Q: What does RS-DDH give for Al incorporated on the Ge sublattice (site 1 of 3) in CaGe3S4 (Pm) (8.33% Al-doped) (remark: doubtful)?
A: The total magnetic moment per cell is 0.000 μB and the maximum local spin moment is 0.000 μB.

Task: estimate the DFT (PBEsol) result for a sheet of Pt2Se8SnTi.
Answer: IP 5.21 eV

Q: What does SCAN+rVV10 give for a neutral Si monovacancy in Al6CoSi2 (P31m) (27-atom supercell, elemental reference states)?
A: The energy of formation is 1.22 eV.

Q: What does DFT (r2SCAN) give for the (110) surface of TaWMo (I4mm) (13.5 Å film)?
A: The DOS near E_F (about ±0.2 eV) is 0.595 states/eV per atom.

Q: What does DFT (r2SCAN) give for Cu3Ni (I4/mmm)?
A: The unit cell dimension a is 3.573 Å and the c-axis length is 6.972 Å.

Task: estimate the HISS result for a (0 1 0)-oriented Cd3Se2Te surface (Imm2) (slab thickness = 13.2 Å).
Answer: E_vac − E_CBM 4.06 eV

Q: What does hybrid DFT (HSE06) give for As4Ca2In2Sr (C2/m)?
A: The mixing energy relative to Sr3In2As4 and Ca3In2As4 in the C2/m structure is 5.183 meV/atom.

Task: estimate the mBEEF result for I incorporated on the S sublattice (site 1 of 2) in Pt2SSe2Te (Cm) (site fraction 1/6) (remark: doubtful: it includes the strain energy of another functional's geometry).
Answer: substitution energy 0.63 eV

Q: What does DFT (PBEsol) give for P incorporated on the O sublattice (site 1 of 9) in La4LuO9Sc (Cm) (site fraction 1/18)?
A: The total magnetic moment per cell is 1 μB and the maximum local spin moment is 0.471 μB.

Task: estimate the HISS result for a (1 0 0)-oriented N3V4 surface (I4/mmm) (slab thickness = 10.1 Å).
Answer: WF 3.26 eV

Task: estimate the vdW-DF result for a neutral Ir monovacancy in IrO5V (C2/c) (simulation box of 28 atoms).
Answer: DOS near E_F (about ±0.4 eV) 0.440 states/eV per atom, total magnetic moment per cell 0.091 μB and maximum local spin moment 0.043 μB

Task: estimate the DFT (PBEsol) result for Al4CoNi5Ta2 (I4/mmm).
Answer: volume 12.3 Å^3/atom

Task: estimate the MACE-MPA-0 (machine-learned potential) result for Ba3Cu2O6 (I4/mmm).
Answer: stiffness matrix element C44 37.35 GPa, ν_VRH 0.300, longitudinal wave speed c_L in a polycrystal 4.806 km/s, transverse sound velocity v_t of the polycrystalline aggregate 2.570 km/s and Θ_D (elastic) 340.3 K

Q: What does hybrid DFT (HSE06) give for Pt substituting for Os in ThOs2 (Fd-3m) (1 in 16)?
A: The DOS near E_F (about ±0.4 eV) is 0.667 states/eV per atom.

Task: estimate the r²SCAN+rVV10 result for Pd incorporated on the Cu sublattice (site 1 of 2) in tetragonal AsCu3S4 (site fraction 1/15).
Answer: substitution energy 0.69 eV

Task: estimate the DFT (PBEsol) result for a (0 0 1)-oriented PdRh4 surface (Immm) (slab thickness = 20.2 Å).
Answer: specific surface energy 2.87 J m⁻²

Q: What does MACE-MPA-0 (machine-learned potential) give for a neutral native Sb interstitial in AuLa2Ni4Sb3 (P-4m2) (30-atom supercell, elemental reference states)?
A: The energy of formation is 1.64 eV.

Task: estimate the AM05 result for Au incorporated on the B sublattice (6-fold site) in B4Mg (Pnma) (site fraction 1/32) (remark: doubtful: it includes the strain energy of another functional's geometry).
Answer: substitution energy 3.76 eV

Task: estimate the vdW-DF-cx result for a neutral La monovacancy (next to 2 P, 1 Sn and 3 Te) in La4PSnTe2 (P2/m) (32-atom supercell, elemental reference states) (remark: doubtful: it includes the strain energy of another functional's geometry).
Answer: energy of formation 3.97 eV

Task: estimate the DFT (PBEsol) result for a (1 0 0) slab of barite (BaO4S) (slab thickness = 13.3 Å).
Answer: IP 5.17 eV

Task: estimate the DFT (PBEsol) result for a neutral O monovacancy (4-fold site) in BrNaO2 (P2_1/c) (32-atom supercell, elemental reference states).
Answer: energy of formation 0.29 eV

Task: estimate the PET-MAD-S 1.6 (machine-learned potential) result for MoV6W5 (Immm).
Answer: isotropic shear modulus μ (Hill approximation) 71.71 GPa, modulus of elasticity (Hill average) 192.6 GPa, ν_VRH 0.343, longitudinal wave speed c_L in a polycrystal 4.891 km/s, transverse sound velocity v_t of the polycrystalline aggregate 2.393 km/s and Θ_D (elastic) 327.4 K

Q: What does DFT (r2SCAN) give for neutral antisite Sb on the P sublattice (site 1 of 2) in Ga7P2Sb5 (Cm) (simulation box of 42 atoms)?
A: The average nearest-neighbor outward relaxation at the defect site is 0.199 Å and the largest host-atom relaxation distance is 0.222 Å.

Q: What does hybrid DFT (HSE06) give for Bi incorporated on the Ca sublattice in CaCsF2H (P4/mmm) (site fraction 1/6) (remark: doubtful)?
A: The computed largest energy gap near the Fermi level is 1.696 eV.